Computed values

When spinel ZnIn2O4 (Fd-3m) is calculated with PET-OMat-S (machine-learned potential), the isotropic average of the lattice thermal conductivity tensor at 300 K is 13.65 W/(m·K) and the average lattice thermal conductivity of the isotopically pure crystal at 300 K is 13.82 W/(m·K).
We ran HSE06@PBE on rhombohedral InNaSe2 (R-3m) (external pressure of 4 GPa) and found that its calculated energy gap is 1.83 eV.
We ran LDA on trigonal Al3CoIr2 (P-3m1) and found that its E_f is -0.84 eV/atom.
When trigonal Al2AsP (P3m1) ((0001) biaxial strain, ε = +2.4%) is calculated with GW (G₀W₀@PBE), the calculated energy gap is 2.31 eV.